Simulation summary

C3CuS6Ta6 [C2/m, monoclinic] was studied in MACE-MPA-0 (machine-learned potential), where its bulk modulus K equals 94 GPa. Within r2SCAN, Zr5Ru4In [P4/mmm] is found to have a bulk modulus K of 155 GPa. Within r2SCAN, CoMoTa [I4mm, tetragonal] (remark: doubtful) is found to have a bulk modulus K of 220 GPa. KLiS2Zn [I-4m2, tetragonal] (lattice fixed to that of RbLiZnS2) was studied in PBEsol, where its bulk modulus K equals 26 GPa. Within PBEsol, MnPd3 [P63/mmc, hexagonal] is found to have a bulk modulus K of 179 GPa. Within HSE06, ordered Rb0.5Na0.5BaP [P-4m2, tetragonal] is found to have a bulk modulus K of 27 GPa. Within PBEsol, CsCl-type RuTi is found to have a bulk modulus K of 235 GPa. Within MACE-MPA-0 (machine-learned potential), Ni3Mn3Ga2 [Pmmm] (remark: not the ground state; doubtful: it relaxed to a cell whose proportions differ from the given one's by over 8%) is found to have a bulk modulus K of 128 GPa. Within r2SCAN, ordered TaW0.5Mo0.5Co4 [P3m1, trigonal] is found to have a bulk modulus K of 212 GPa. Ni2Ru2Al5Si3 [Fmm2] was studied in PET-OMat-S (machine-learned potential), where its bulk modulus K equals 134 GPa. AgAsCu2Se4 [P-42m, tetragonal] was studied in PBEsol, where its bulk modulus K equals 44 GPa. Within PET-OMat-S (machine-learned potential), Ta8Si [I4/mmm] (remark: doubtful: the cell is unstable against strain in DFT) is found to have a bulk modulus K of 188 GPa.